parallel bilayer of GaSe with its upper layer shifted 1/6 of the cell's long diagonal from AbbA AbbA stacking, under a vertical pressure of 1 GPa, sites lettered from the bottom, anions in capitals, AbbA BccB is at 1/3 | r2SCAN+rVV10 (remark: not checked against measurements) | energy/enthalpy difference from AbbA BccB stacking 69.02 meV per unit cell | interlayer distance between facing atomic planes 3.476 Å | out-of-plane potential difference (top minus bottom, in vacuum) -4.6 mV
parallel bilayer of GaS with its upper layer shifted 1/6 of the cell's long diagonal from AbbA AbbA stacking, under a vertical pressure of 4 GPa, sites lettered from the bottom, anions in capitals, AbbA BccB is at 1/3 | r2SCAN+rVV10 (remark: not checked against measurements) | energy/enthalpy difference from AbbA BccB stacking 129.01 meV per unit cell | interlayer distance between facing atomic planes 3.072 Å | out-of-plane potential difference (top minus bottom, in vacuum) -4.4 mV